Simulation summary

r2SCAN+rVV10 predicts that the reaction O-SiH(NMe2)2* + N2O → O-Si(NMe2)2(OH)* + N2 (oxidant's insertion; following O-H* + SiH(NMe2)3 → O-SiH(NMe2)2* + HNMe2; the grafted Si is bonded to one O of the surface) on OH-terminated α-cristobalite SiO2(101), 4.9 single SiOH/nm² (1.63 nm² cell) has a length of the new Si-O bond in the product of 1.68 Å and a length of the new H-O bond in the product of 0.96 Å.